Simulation summary

α-aluminium oxide, substitutional arsenic on the oxygen site, total spin moment of 1 μB in the +2 charge state and 0 μB in the +1 charge state; hybrid DFT (HSE06) (remark: one charge is never the lowest (negative U)); mass-weighted lattice relaxation ΔQ between the +2 and +1 charge states 2.32 amu^½ Å; maximum ionic displacement between the +2 and +1 charge states 0.18 angstrom